{"formula": "Fe dopant on the Hf site at the 180° (010) domain wall in orthorhombic Pca2_1 Hf₀.₅Zr₀.₅O₂", "case": "with the tetragonal pattern reversed and the polar layers in register, which is locally Pbca, cations ordered in planes that alternate along c, charge -1, defect at (0, 0, 0) of the non-polar parent's cell, one defect per 53 Å² of wall, wall moving with oxygen crossing the cation plane", "xc": "PBEsol on r²SCAN+rVV10 geometries", "remark": "not checked against measurements; uncorrected for its images' field, which can attract the wall", "activation energy of the single wall step that crosses the defect, taken in the easier direction [eV]": 0.749, "migration barrier for the domain-wall step through the defect, harder direction [eV]": 0.775, "highest overall energy barrier for domain-wall motion past the defect in the easier direction [eV]": 0.788, "E_a for domain-wall motion past the defect (overall, hard direction) [eV]": 0.790}